Calculated properties

crystal	space group	system	theory	remark	result
Ti2Se3Te	P-6m2	-	r2SCAN+rVV10	-	DOS within ~0.4 eV of E_F 0.548 states/eV per atom
CrGeAl2	I4/mmm, #139	-	PBEsol+DMFT	-	largest persistent d-electron local moment in the paramagnet 1.840 μ_B; largest equal-time local magnetic moment of any d shell 2.572 μ_B
Co7Ir5	P3m1, #156	-	MACE-MPA-0 (machine-learned potential)	not the ground state; without LO-TO splitting	highest Γ-point phonon frequency 245 cm⁻¹
AlInAuCuTe4	I-4, #82	-1.6% biaxial strain in the (110) plane	DFT-r2SCAN	-	V/N 29.6 Å³/atom
ZnMnSc6N2	R32, #155	-	MS-PBEl	-	magnetization M 0.43 μB per atom
Cd4Se3Te	-	sheet	DFT-HSE06	doubtful	ionisation energy 4.75 eV
BiCu3	P63/mmc, #194	-	DFT-r2SCAN	-	DOS within ~0.2 eV of E_F 0.289 states/eV per atom
CuNpPO	P4/nmm, #129	+2.4% uniaxial strain along [001]	BLYP	-	magnetization M 0.76 μB per atom